DFT results

With PBEsol on HSE06 geometries, we obtain for a pair made of a nitrogen monovacancy and a magnesium-for-boron substitution (VN–MgB) in h-boron nitride (at the measured lattice, charge +1, spin 1/2, about Cs symmetry, nucleus: B with 3 N at 1.44 to 1.45 Å, 3.78 Å from the atom with the most spin, mean of 2 alike) an isotropic component of the boron-11 hyperfine interaction of 3.61 MHz, an axial part b of the boron-11 hyperfine tensor (where A∥ = a + 2b) of 0.83 MHz, a CQ(¹¹B) of 3.45 MHz and a N↑ − N↓ in the atom's Voronoi cell of 0.004 electrons.